{"formula": "hexagonal ruthenium", "sg": "P6₃/mmc", "case": "defect pair of N at an interstitial site and a vacancy", "xc": "LAK + defect scattering theory", "Δρ_0,avg/c in the dilute limit [μΩ cm per at.%]": 9.90}
{"formula": "CuAl", "sg": "C2/m", "case": "F at a vacancy of Cu near Cu on Al's site, replacing one 4i Al atom whose nearest neighbor is Cu at 2.43 Å, cell with β = 125°", "xc": "PBEsol + defect scattering theory", "remark": "not checked against measurements; less reliable, as a host atom has left its site", "Δρ_0,avg/c in the dilute limit [μΩ cm per at.%]": 19.1}
{"formula": "orthorhombic Al₆Re", "sg": "Cmcm", "case": "defect pair of N at an interstitial site and an Al-site vacancy, vacancy on the 8g Al site, in a hole beside the vacant site", "xc": "LAK + defect scattering theory", "remark": "not checked against measurements; only the initial slope, as a whole at.% may add far less; may not be converged with the cell's size", "Δρ_0,avg/c in the dilute limit [μΩ cm per at.%]": 91.6}
{"formula": "Pt2Si", "sg": "I4/mmm", "case": "interstitial O next to a vacancy of Si, in a hole beside the vacant site", "xc": "PBEsol + defect scattering theory", "remark": "not checked against measurements", "Δρ_0,avg/c in the dilute limit [μΩ cm per at.%]": 24.3}
{"formula": "tetragonal Al₃Os₂", "sg": "I4/mmm", "case": "O at a vacancy of Os near Os on Al's site, replacing one 4e Al atom", "xc": "RPBE + defect scattering theory", "remark": "not checked against measurements; spin-orbit coupling would change it", "Δρ_0,avg/c in the dilute limit [μΩ cm per at.%]": 80.1}
{"formula": "tetragonal lanthanum disilicide", "sg": "I4₁/amd", "case": "defect pair of O at an interstitial site and a La-site vacancy", "xc": "r2SCAN + defect scattering theory", "remark": "not checked against measurements; probably only metastable against splitting into two defects", "Δρ_0,avg/c in the dilute limit [μΩ cm per at.%]": 24.4, "Δρ_0,a/c in the dilute limit [μΩ cm per at.%]": 22.0, "specific residual resistivity along the c axis (dilute limit) [μΩ cm per at.%]": 29.3}
{"formula": "hexagonal niobium disilicide", "sg": "P6₂22", "case": "defect pair of H at an interstitial site and a Nb-site vacancy", "xc": "RPBE + defect scattering theory", "remark": "not checked against measurements", "Δρ_0,avg/c in the dilute limit [μΩ cm per at.%]": 69.3}
{"formula": "tetragonal zirconium trialuminide", "sg": "I4/mmm", "case": "defect pair of F at an interstitial site and a Zr-site vacancy, D0_23 structure", "xc": "RPBE + defect scattering theory", "remark": "not checked against measurements", "Δρ_0,avg/c in the dilute limit [μΩ cm per at.%]": 62.1}
{"formula": "Zr3Al", "sg": "Pm-3m", "case": "added Zr atom, having taken the site of one Al, which it pushed off", "xc": "PBEsol + defect scattering theory", "remark": "not checked against measurements; a host atom left its site as it relaxed", "dρ_0/dc (c → 0) [μΩ cm per at.%]": 61.4}
{"formula": "cubic lithium aluminide", "sg": "Fd3̄m", "case": "defect pair of N at an interstitial site and a Li-site vacancy", "xc": "r2SCAN + defect scattering theory", "remark": "not checked against measurements; only metastable, as the same atoms are lower as a pair", "dρ_0/dc (c → 0) [μΩ cm per at.%]": 212}
{"formula": "Al3Li", "sg": "Pm-3m", "case": "interstitial Cl", "xc": "LAK + defect scattering theory", "remark": "not checked against measurements; less reliable, as a host atom has left its site", "dρ_0/dc (c → 0) [μΩ cm per at.%]": 14.1}
{"formula": "hexagonal Al₃Zr₄", "sg": "P6/mmm", "case": "defect pair of N at an interstitial site and a Zr-site vacancy, one Zr removed from the 2d site", "xc": "RPBE + defect scattering theory", "remark": "not checked against measurements; probably only metastable against splitting into two defects", "Δρ_0,avg/c in the dilute limit [μΩ cm per at.%]": 61.4}
{"formula": "cubic Al₂Ca", "sg": "Fd3̄m", "case": "rearranged defect originating from C_Ca", "xc": "RPBE + defect scattering theory", "remark": "not checked against measurements; a host atom left its site as it relaxed", "dρ_0/dc (c → 0) [μΩ cm per at.%]": 29.8}
{"formula": "orthorhombic Ru₂Si", "sg": "Pnma", "case": "defect pair of C at an interstitial site and a Ru-site vacancy, vacancy on the 4c Ru site whose nearest neighbor is Si at 2.44 Å, in a hole beside the vacant site", "xc": "RPBE + defect scattering theory", "remark": "not checked against measurements; only metastable, as the same atoms are lower as a pair", "Δρ_0,avg/c in the dilute limit [μΩ cm per at.%]": 62.2}